Computed values

Crystal; Symmetry; Case; Theory; Lowest zone-center optical phonon frequency (negative if imaginary) [cm^-1]
Mo2RuCo; P4/mmm; -; MACE-MPA-0 (machine-learned potential); 108.4
Hf4C3O; R-3m; -; SevenNet-0 (machine-learned potential); 65.05
NpN; P63/mmc; -; PET-OMat-S (machine-learned potential); -33.68
Ti2Co4Al3; P-3m1; -; GGA-PBEsol; 93.67
C2H6Cl5TaS; Cmc21; -; SevenNet-0+D3(BJ) (machine-learned potential); -34.71
Ba2Ti2SnO8; C2/m; -; LC-ωPBE; -90.81
U2OsC2; I4/mmm; under biaxial strain of +3.6% in the (001) plane; PET-OMat-S (machine-learned potential); 90.38
ZnHfNbC; P2/m; -; MACE-MPA-0 (machine-learned potential); 84.00
V2Mn3Al; P4/mmm; -; PET-OMat-S (machine-learned potential); 137.2
anti-CdCl2-type cesium monoxide; R-3m; -; PET-OMat-S (machine-learned potential); 50.32
Pb2Sc2S3Po2; P-3m1; -; r²SCAN+rVV10; 14.87
Ir4Ag3; I4/mmm; -; SevenNet-l3i5 (machine-learned potential); 29.59